Calculated properties

1. TaSi (Pnma): LDA density of states within about 0.4 eV of the Fermi level 0.533 states/eV per atom